Simulation summary

formula & space group & case & method & remark & result \\
\hline
norsethite MgBaC$_{2}$O$_{6}$ & R$\bar{3}$m, No. 166 & +1.5% biaxial strain in the (10-10) plane & PET-OMAD-S (machine-learned potential) & - & elastic strain energy 2.312 meV/atom; avg. in-plane stress (+ = tension) 1.979 GPa \\
Al$_{2}$GaB$_{2}$N$_{5}$ & R3m, No. 160 & -3.6% uniaxial strain along [0001], other dimensions held & PBE & - & elastic strain energy 22.84 meV/atom; σ$_{uniaxial}$ (tensile > 0) -22.80 GPa \\
ordered AlP$_{0.5}$As$_{0.5}$ & R3m, No. 160 & -0.75% biaxial strain in the (0001) plane & MACE-MPA-0 (machine-learned potential) & - & elastic strain energy 1.378 meV/atom; avg. in-plane stress (+ = tension) -1.350 GPa \\
tetragonal RuSrO$_{3}$ & I4/mcm, No. 140 & -1% biaxial strain in the (001) plane & MACE-MPA-0 (machine-learned potential) & - & elastic strain energy 1.372 meV/atom; avg. in-plane stress (+ = tension) -1.768 GPa \\
kesterite SnZnCu$_{2}$Se$_{4}$ & - & -2% uniaxial strain along [110] & PET-OMAD-S (machine-learned potential) & - & elastic strain energy 1.972 meV/atom; σ$_{uniaxial}$ (tensile > 0) -1.368 GPa \\
AlTi$_{4}$N$_{3}$ & P6$_{3}$/mmc, No. 194 & -2% biaxial strain in the (0001) plane & PET-MAD-S 1.6 (machine-learned potential) & - & elastic strain energy 11.38 meV/atom; avg. in-plane stress (+ = tension) -8.273 GPa \\
AlFeLa$_{2}$O$_{6}$ & R$\bar{3}$, No. 148 & -0.75% biaxial strain in the (0001) plane & CHGNet 0.3.0 (machine-learned potential) & not the ground state & elastic strain energy 1.344 meV/atom; avg. in-plane stress (+ = tension) -2.391 GPa \\
Ni$_{3}$Rb$_{2}$S$_{4}$ & Fmmm, No. 69 & -2.25% uniaxial strain along [010] & PBEsol & - & elastic strain energy 2.196 meV/atom; σ$_{uniaxial}$ (tensile > 0) -1.430 GPa \\